Q: What does r2SCAN give for Si substituting for Ru at the Σ7 (321)[-111] symmetric tilt grain boundary in CsCl-type RuAl (substituting for Ru 2.1 Å from the boundary plane, one solute atom per 1.00 nm²) (remark: not checked against measurements)?
A: The ΔE_seg from a substitutional site in bulk RuAl (negative = attractive) is -0.94 eV.

Task: estimate the RPBE result for Cu_Ru substitutional defect at the coincidence-site interface of RuAl(110) and TiN(111) with N termination of TiN (one solute atom per 1.64 nm², matched at 13:21 surface cells, rotated by 11.3°, TiN strained by 1.7% and -1.2%) (remark: not checked against measurements; an idealized interface, with no sites tried inside the TiN).
Answer: segregation energy at the most stable site, relative to a substitutional site in bulk RuAl (negative = favorable segregation) -0.40 eV

Task: estimate the r2SCAN result for Mn substituting for Al at the metastable form of the coincidence interface of RuAl(110) with O-terminated α-quartz SiO2(0001) (substituting on the most open Al site, one solute atom per 1.26 nm², matched at 10:6 surface cells, rotated by 0°, SiO2 strained by 1.1% and -1%) (remark: not checked against measurements; an idealized interface, with no sites tried inside the SiO2; the partner has distorted; the clean interface may be only metastable; the host has moments that may be an artifact; the interface was relaxed in a higher electronic state).
Answer: ΔE_seg from a substitutional site in bulk RuAl (negative = attractive) 0.31 eV